With r2SCAN, we obtain for rhombohedral TlAg2ScF6 (space group R-3) a distance between the nearest scandium and fluorine atoms of 2.02 Å, a distance between the nearest silver and fluorine atoms of 2.33 Å and a distance between the nearest thallium and fluorine atoms of 2.73 Å.
Calculations on monoclinic Pt3AgB (space group C2/m) with r2SCAN yield a distance between the nearest platinum and boron atoms of 2.14 Å and a distance between the nearest platinum and silver atoms of 2.81 Å.